Calculated properties

AgLa2Y (space group P4/mmm) / r2SCAN meta-GGA (remark: doubtful) / Fermi-surface average of v_F: 2.907 10⁵ m/s